Calculated properties

(0001) plane of graphite, recoil ejection of C from the surface, outward normal kick, outermost C site with 3 C-C bonds to the surface, 1.30 nm² surface cell at 0 K | r²SCAN | mean length of its C-C bonds to the surface (before the kick) 1.42 Å | Bader charge of the kicked C (before the kick) 0.05 e | mean Bader charge of the C bonded to it (before the kick) -0.05 e
gas-phase dissociative ionization e⁻ + NbF5(SMe2) → NbF4(SMe2) + F⁺ + 2 e⁻ | B2GP-PLYP-D3(BJ)//ωB97X-D3(BJ) (remark: not checked against measurements) | thermochemical threshold energy at 0 K 22.75 eV
gas-phase dissociative electron attachment e⁻ + NiH(dmamp) → NiH + dmamp⁻, dmamp: 1-dimethylamino-2-methyl-2-propoxo | B2GP-PLYP-D3(BJ)//ωB97X-D3(BJ) (remark: not checked against measurements; spin-contaminated) | thermochemical threshold energy at 0 K 2.20 eV
isolated Zn adatom at the A-type step (square microfacet) of Co(0001) | transition-state theory on RPBE (remark: the same calculation in r2SCAN+rVV10 missed its lab check on barriers) | rate per path of descending the step by a hop (25 °C) 1e+08 s⁻¹ | rate per path of descending the step by a hop (100 °C) 7.5e+08 s⁻¹ | rate per path of descending the step by a hop (250 °C) 7.2e+09 s⁻¹ | rate per path of descending the step by a hop (400 °C) 2.5e+10 s⁻¹
reaction Al(dmap)Cl* → AlCl* + dmap* on Al-terminated Ni2Al3(10-11), dmap: 1-dimethylamino-2-propoxide | harmonic transition-state theory on optB88-vdW//rev-vdW-DF2 (remark: the same calculation in rev-vdW-DF2 missed its lab check on barriers; DFT didn't follow the whole path) | log10 of the forward rate constant in s⁻¹ (200 °C) -0.1 | log10 of the forward rate constant in s⁻¹ (300 °C) 2.2 | log10 of the forward rate constant in s⁻¹ (400 °C) 3.8 | log10 of the backward rate constant in s⁻¹ (300 °C, per site at unit coverages) 2.0
SiH2Cl–Cl bond-breaking step SiH2Cl2* → SiH2Cl* + Cl* on Si-terminated TaSi2(10-12) with 7.9 CH3 nm⁻² preadsorbed, periodic surface cell of 1.53 square nanometres | optB88-vdW//rev-vdW-DF2 (remark: the same calculation in rev-vdW-DF2 missed its lab check on clean surfaces' barriers; the surface itself rearranges; an adsorbed state may be short-lived; it may split as it lands; the layer has a lower arrangement that the search missed; the layer rearranges into a higher form than its reference, and a lower one may exist; the barrier may be far too high, as the top wasn't joined to the reactant; no saddle, as the path falls straight to the products; further bonds break past the saddle) | energy of the proposed path's top above the adsorbed reactant 2.45 eV
gaseous AlOCl, name: chlorooxoaluminium | G0W0@ωB97X-D3(BJ)//ωB97X-D3(BJ) | binding energy of occupied level 1 (counted from the highest, with levels of like energy grouped) 10.4 eV
fluorite calcium difluoride, Pt interstitial | HSE06 (remark: a lower state may be missing; the guest may have taken a host atom's site; spin-orbit coupling matters here, and is left out; less sure for a partly filled d or f shell; a charge may not be stable; the host's gap may be too narrow; this method missed its lab check) | transition level above valence band (+3/+2) 2.29 eV | transition level below conduction band (+3/+2) 7.15 eV
magnesia, defect pair of substitutional Ti on the Mg site and substitutional N on the O site, charge 0, spin 1/2, about C4v symmetry, nucleus: O with 6 Mg at 2.09 to 2.10 Å, 4.71 Å from the atom with the most spin, mean of 8 alike | HSE06 | principal ¹⁷O hyperfine value (smallest in size) -0.29 MHz | principal ¹⁷O hyperfine value (middle in size) -0.30 MHz | principal ¹⁷O hyperfine value (largest in size) -0.79 MHz | core-polarization part of the isotropic ¹⁷O hyperfine coupling 0.04 MHz
monoclinic zirconium oxide (P2_1/c), substitutional Nb on the Zr site, charge -1, spin 1, about C1 symmetry, nucleus: Zr with 7 O at 2.05 to 2.29 Å, 3.43 Å from the atom with the most spin | HSE06 | net spin on the atom (in its Voronoi cell) 0.012 electrons | net s spin on the atom (in its PAW sphere) 0.002 electrons | net d spin on the atom (in its PAW sphere) 0.009 electrons
thermal ALD of CoSi on Co/Si-terminated CoSi(100) from CoCp2, then Si2H6, doses: 10 Pa for 2 s then 100 Pa for 10 s, with 5 s purges | a mean-field microkinetic model on r²SCAN+rVV10//rev-vdW-DF2 (worse than guessing on published processes) (remark: this model missed its lab check; growth from the precursor alone may be false; the model has no sink for the precursor's carbon, so any that stays limits growth; the slab's lower magnetic state isn't used; no growth of CoSi, with solid SiC favoured; that may be false, as this functional puts deposition too far uphill) | net Co growth per cycle (100 °C) 0.00 atoms/nm² | net Si growth per cycle (100 °C) 0.00 atoms/nm² | net Co growth per cycle (200 °C) 0.00 atoms/nm² | net Si growth per cycle (200 °C) 0.00 atoms/nm² | net Co growth per cycle (300 °C) 0.00 atoms/nm² | net Si growth per cycle (300 °C) 0.00 atoms/nm²
antipolar orthorhombic (Pbca) HfO2 with Al on 6.25% of the cation sites and P on 6.25% of the cation sites, stress-free, one quasi-random Hf28Al2P2O64 cell | r²SCAN (remark: not checked against measurements) | energy relative to the monoclinic phase 105.9 meV per formula unit
Si interstitial near the SiO2/Si3N4 interface, 2.4 Å into the amorphous Si3N4 from interface 1, bonded to 2 N + 1 O + 1 Si at charge +2, bonded to 2 N + 1 Si at charge -2, Fermi level at the VBM of amorphous Si3N4, against Si | r²SCAN (remark: one site in one model; not checked against measurements) | formation energy (charge +2) 0.50 eV
argutite (germanium oxide), substitutional vanadium on the Ge site, total magnetic moment 1 μB for q = 0 and 2 μB for q = -1 | HISS (remark: such values missed their lab check) | relaxation energy (charge 0, from the geometry of charge -1) 0.98 eV | Huang Rhys factor (charge 0, from the geometry of charge -1) 12 | effective phonon energy (charge 0, along the 0/-1 configuration coordinate) 82 meV | relaxation energy (charge -1, from the geometry of charge 0) 0.99 eV | Huang Rhys factor (charge -1, from the geometry of charge 0) 12 | effective phonon energy (charge -1, along the 0/-1 configuration coordinate) 81 meV
non-crystalline In–Ga–Zn oxide with [In]:[Ga]:[Zn] = 5:1:6, Zn atom (bonded to 4 O; 2.46 Å from the defect) at interstitial H (charge -1; as a hydroxyl; nearest metals Zn at 2.5 Å, Zn at 2.6 Å, Ga at 2.7 Å, In at 2.7 Å and In at 2.8 Å) | r²SCAN (remark: not checked against measurements; a learned potential made the glass; it may ionize in a larger cell; metals trap two of the electrons, and in HSE06 such forms are almost never as stable as charge +1; includes a lasting rearrangement of the glass; without the cell's charged background, about 0.2 eV higher per unit of positive charge; with the core hole its sign may differ) | initial-state Zn 1s binding-energy shift (relative to its element's mean in the defect-free film) 0.12 eV | initial-state Zn 1s binding-energy shift (relative to the same atom without the defect) 0.13 eV
In on Si's site near the interface of amorphous SiO2 on amorphous InGaZnO4 (model 2), 5.7 Å into the amorphous SiO2 from interface 1, at a site bonded to 4 O | HISS (remark: one site in one model; the same calculation in HSE06 missed its lab check) | transition level above valence band of amorphous InGaZnO4 (0/-1) 0.90 eV